Within HSE06, a strontium substitutional on hafnium in ferroelectric orthorhombic hafnia (charge -1, spin 1/2, about C1 symmetry, nucleus: Sr with 8 O at 2.32 to 3.04 Å, part of the defect, 2.33 Å from the atom with the most spin) (remark: this charge is never the stable one; the electron may be partly the host's own) is found to have a nuclear quadrupole coupling constant of ⁸⁷Sr of -57.4 MHz, a η of 0.72, a Voronoi spin population of the atom of 0.022 electrons, a s-projected spin magnetization within the atom's PAW sphere of 0.007 electrons, a local p-channel spin population (PAW-sphere projection) of 0.013 electrons and a Nd↑ − Nd↓ in the atom's PAW sphere of 0.013 electrons.